Calculated properties

crystal, space group, system, functional, remark, E_form [eV], lab value
hexagonal GaN, -, "neutral point defect Cu_i, Ga-rich environment, 36 atoms per supercell", PET-OMat-S (machine-learned potential), -, 4.59, -
rhombohedral MgSc, R-3m, "neutral point defect V_Mg, Sc-rich environment, 32 atoms per supercell", DFT-LDA, doubtful: it includes the strain energy of another functional's geometry, 1.76, -
trigonal Mo3Se6Te2W, P3m1, "neutral point defect Te_Se (site 3 of 6), 36 atoms per supercell, pure elements as reference", DFT-LDA, doubtful: it includes the strain energy of another functional's geometry, 0.63, -
cubic O3SrTi, Pm-3m, "neutral point defect V_O, 40 atoms per supercell, pure elements as reference", DFT (PBE), -, 5.19, -
PtCuAl4, I422, "neutral Al-on-Cu antisite, 24-atom cell, from the pure elements", r2SCAN meta-GGA, -, 0.43, -
Ga10AlInP10As2, P1, "neutral P vacancy (site 6 of 10), 24-atom cell, from the pure elements", revPBE, doubtful: it includes the strain energy of another functional's geometry, 1.30, -
CrTiS4, Cmmm, "neutral Ti vacancy, 24-atom cell, from the pure elements", DFT (PBE), -, 6.27, -
monoclinic HfO5W, C2, "neutral point defect V_O (next to 2 W), 28 atoms per supercell, pure elements as reference", DFT (PBEsol), doubtful: the cell isn't fully relaxed, 5.93, -
face-centered cubic Ti, -, "neutral point defect V_Ti, 27 atoms per supercell, pure elements as reference", MACE-MPA-0 (machine-learned potential), -, 2.12, Ti (P63/mmc): vacancy formation energy 1.27 eV
L10 NiZn, -, "neutral point defect Ni_Zn, Zn-rich chemical potentials, 32 atoms per supercell, biaxial ε∥ = +3% in (001)", PET-OMat-S (machine-learned potential), -, 1.12, -
zincblende CdTe, F-43m, "neutral point defect Te_Cd, Te-rich environment, 32 atoms per supercell", PET-MAD-S 1.6 (machine-learned potential), -, 1.43, -
tetragonal ordered Hf0.5Zr0.5O2, I41/a, "neutral point defect O_i, 24 atoms per supercell, pure elements as reference", DFT-LDA, doubtful: it includes the strain energy of another functional's geometry, 1.23, -